Computed values

| compound | space group | theory | remark | electron effective mass [electron masses] |
|---|---|---|---|---|
| Ca3PbO5 | P-43m | BEEF-vdW | - | 0.33 |
| Au₂MnGeS₄ | I4̄ | hybrid DFT (HSE06) | - | 0.18 |
| HfSn₄S₃Se₇ | P3m1 | DFT (LDA) | doubtful: the gap is so narrow that the bands may be inverted | 0.44 |
| Ba₂LuAsO₆ | Fm3̄m | TASK | - | 0.45 |
| Sr₂SH₂ | I4/mmm | LMBJ | - | 0.61 |
| Sr4Te3S | Pm-3m | vdW-DF3-opt1 | - | 0.35 |
| BeHg3S4 | P-43m | DFT (PBEsol) | - | 0.08 |
| NaGaH4 | F-43m | DFT (PBEsol) | - | 0.43 |
| AgHgPO4 | Pc | DFT (r2SCAN) | - | 0.52 |
| K₃TeO₄Cl | P4̄3m | DFT (r2SCAN) | - | 0.72 |
| Mg₃BeSTe₃ | R3m | hybrid DFT (HSE06) | - | 0.26 |
| zinc indium tin nitride ZnIn₂SnN₄ | I4̄ | hybrid DFT (HSE06) | - | 0.08 |
| MgPbSSe | C2/m | HISS | - | 0.32 |
| barium strontium gold oxide Ba₄SrAu₂O₈ | I4/mmm | DFT (r2SCAN) | - | 0.63 |
| Li₂AgAuTiS₄ | I222 | DFT (PBEsol) | - | 0.52 |
| Pb₃Mg₃Se₅Te | P3m1 | hybrid DFT (HSE06) | - | 0.60 |
| strontium lanthanum tin oxide SrLa₂SnO₆ | R3 | DFT (LDA) | - | 0.55 |
| copper zinc iodide Cu₂ZnI₄ | I4̄2m | r2SCAN+D3(BJ)-ATM | - | 0.27 |
| scandium selenide Sc₂Se₃ | P2₁/m | DFT (r2SCAN) | doubtful | 0.81 |
| lithium gallium scandium oxide Li₂GaScO₄ | I4̄ | TASK | - | 0.66 |
| Sr₂CuInO₃Se | P4/nmm | DFT (r2SCAN) | - | 0.23 |
| ZnScAlSSe3 | P1 | DFT (LDA) | - | 0.96 |
| tin telluride Sn₂Te₅ | C2/m | hybrid DFT (HSE06) | doubtful | 0.20 |
| AlPS₂Se₂ | P1 | PBEsol+D3 | - | 0.73 |
| Ac₄N₂Se₃ | C2/m | DFT (r2SCAN) | - | 0.88 |
| LiYS2 | R3m | DFT (PBEsol) | - | 0.65 |
| Al₂IClBr₄ | P1 | TASK | - | 1.04 |
| TlHCl₂ | R3̄m | BEEF-vdW | - | 0.62 |
| lithium titanium ruthenium phosphide LiTiRuP | F4̄3m | DFT (r2SCAN) | - | 0.66 |
| aluminum scandium indium nitride AlScIn₂N₄ | Cm | DFT (r2SCAN) | - | 0.21 |
| KRbZrClI₃Br₂ | P1 | DFT (r2SCAN) | doubtful | 1.65 |
| potassium lithium phosphide KLi₂P | R3m | SCAN | - | 0.27 |